Simulation summary

We ran r²SCAN on tetragonal ZrAgGe (I4/mmm) (keeping the ZrCuGe lattice) and found that its mean distance to the nearest neighbour is 2.613 Å and its mean distance from the Ag site to its 12 nearest neighbours is 2.785 Å.
We ran r²SCAN on orthorhombic ordered AlP<sub>0.4</sub>Sb<sub>0.6</sub> (Imm2) and found that its formation energy is -0.4 eV per atom.
We ran HSE06 on tetragonal PbSnMgSe<sub>3</sub> (I4mm) and found that its mean electron effective mass is 0.24 electron masses.
When rhombohedral SbCr<sub>2</sub>AlO<sub>6</sub> (R3) is calculated with MACE-MPA-0+D3(BJ) (machine-learned potential), the volume is 11 Å³ per atom.
We ran SG4 on cubic CSe<sub>2</sub> (carbon diselenide) (Pa-3) (remark: doubtful: it includes the strain energy of another functional's geometry) and found that its energy relative to the P42/mnm structure is -9.75 meV/atom.
When orthorhombic CaNi<sub>2</sub>Pd<sub>2</sub>Pb<sub>6</sub> (Amm2) is calculated with GGA-PBEsol, the elastic Debye temperature is 148.3 K.
We ran revTPSS on tetragonal CsRb<sub>2</sub>AsO<sub>4</sub> (I-42m) and found that its mean electron effective mass is 0.42 electron masses.
When rhombohedral ordered SnS<sub>0.2</sub>Te<sub>0.8</sub> (R3m) is calculated with HSE06, the calculated band gap is 0.0 eV.